According to HISS, near-interface Hf_In in an a-HfO2/a-In2O3 stack (z = 3.0 Å into amorphous In2O3, with z = 0 at interface 1) (remark: one site in one model; a metastable level in HSE06; the same calculation in HSE06 missed its lab check) has an Et − Ev (+2/+1), a-In2O3 of 1.12 eV.